Computed values

Crystal & Space group & Theory & States at the Fermi level [per eV per atom] \\
\hline
ScRh$_{3}$B$_{2}$ & P6/mmm, hexagonal & DFT-r2SCAN & 0.33 \\
RhCuZnGa & F$\bar{4}$3m, cubic & DFT-r2SCAN & 0.39 \\
Ni$_{3}$Bi$_{2}$ & P$\bar{3}$m1, trigonal & r2SCAN+rVV10 & 0.83 \\
Pt$_{6}$Cu$_{5}$Al & Cmmm, orthorhombic & DFT-r2SCAN & 0.40 \\
Au$_{3}$GaAl & Pmmn, orthorhombic & DFT-r2SCAN & 0.24 \\
Ba$_{2}$BiMgSe$_{5}$ & Cmc2$_{1}$, orthorhombic & r2SCAN+rVV10 & 0.59 \\
LaScIn$_{2}$ & P4/mmm, tetragonal & DFT-r2SCAN & 0.59 \\
Rb5UO5 & C2/m & r2SCAN+U & 0.12 \\
ordered RhIn$_{0.2}$Ga$_{0.8}$ & P4/mmm, tetragonal & DFT-r2SCAN & 0.26 \\
SrEu$_{2}$UO$_{6}$ & P2$_{1}$/c, monoclinic & DFT-r2SCAN & 1.15 \\
Ni$_{3}$GeP & Cm, monoclinic & DFT-r2SCAN & 0.49 \\
ScCuGe & P$\bar{6}$2m, hexagonal & DFT-r2SCAN & 0.15 \\
Cu2GaS3 & Imm2 & DFT-r2SCAN & 0.51 \\
KCu$_{2}$Cl$_{4}$ & Fddd, orthorhombic & r2SCAN+U+rVV10 & 0.75 \\
Ca$_{3}$YSn$_{12}$ & P4/mmm, tetragonal & DFT-r2SCAN & 0.37 \\
Co$_{2}$Pd$_{2}$AsP & P4mm, tetragonal & DFT-r2SCAN & 0.21 \\
CaAl$_{2}$Sn$_{2}$ & P$\bar{3}$m1, trigonal & DFT-r2SCAN & 0.14 \\
La$_{2}$MgIr$_{5}$B$_{2}$ & P4/mbm, tetragonal & DFT-r2SCAN & 0.31 \\
Sc$_{5}$In & Amm2, orthorhombic & DFT-r2SCAN & 0.94 \\
Ir$_{2}$AuSn$_{4}$ & R$\bar{3}$m, rhombohedral & DFT-r2SCAN & 0.36 \\
Ca3Mn2V3O12 & Ia-3d & r2SCAN+U & 0.30 \\
BaZr5N7 & Cmcm & DFT-r2SCAN & 0.15 \\
YRhIr & Imma, orthorhombic & DFT-r2SCAN & 0.49 \\
Ca3Sn & P63/m & DFT-r2SCAN & 0.30 \\